DFT results

| formula | symmetry | case | method | surface energy σ [J m-2] |
|---|---|---|---|---|
| Ba12Zn12PdZrS28 | I4/m | (110) surface | r²SCAN | 0.55 |